{"compound": "HfZrO4 (HZO)", "space_group": "#65", "system": "+1% biaxial strain in the (001) plane", "method": "SevenNet-l3i5 (machine-learned potential)", "elastic strain energy [meV/atom]": 2.596, "⟨σ∥⟩ (tension positive) [GPa]": 3.159}
{"compound": "Nb-Mo-Pt-Al compound Nb3Mo3PtAl", "space_group": "#25", "system": "-0.75% biaxial strain in the (100) plane", "method": "PET-MAD-S 1.6 (machine-learned potential)", "elastic strain energy [meV/atom]": 2.221, "⟨σ∥⟩ (tension positive) [GPa]": -2.940}